Ba3Ga2Sb4 [C2/m], 121Sb Mössbauer effect | r2SCAN+rVV10 | average isomer shift relative to InSb 0.11 mm/s
La2Rh12Sb7 [P-3], 121Sb Mössbauer effect | r2SCAN | average isomer shift relative to InSb 2.36 mm/s
Rb2BaCdSb2 [Pmc21], 121Sb Mössbauer effect | r2SCAN+rVV10 | average isomer shift relative to InSb 0.75 mm/s
Ba2CaSn2Sb4 [C2/m], 121Sb Mössbauer effect | r2SCAN+rVV10 | average isomer shift relative to InSb -0.58 mm/s
orthorhombic Sb2Se3 [Pnma], 121Sb Mössbauer spectrum | r2SCAN+rVV10 | average isomer shift relative to InSb -4.74 mm/s
Sb2Se [P2/m], 121Sb Mössbauer effect | r2SCAN+rVV10 | average isomer shift relative to InSb -3.75 mm/s
FeZnSb6 [C2/m], 121Sb Mössbauer effect | r2SCAN+rVV10 | average isomer shift relative to InSb -1.33 mm/s
SrRhCuSb2 [P4/nmm], 121Sb Mössbauer spectrum | r2SCAN | average isomer shift relative to InSb 0.46 mm/s
Ca2Pd3Sb4 [I4/mmm], 121Sb Mössbauer effect | r2SCAN | average isomer shift relative to InSb -0.24 mm/s
Nb3V3Sb2 [Pmm2], 121Sb Mössbauer spectrum | r2SCAN | average isomer shift relative to InSb 3.37 mm/s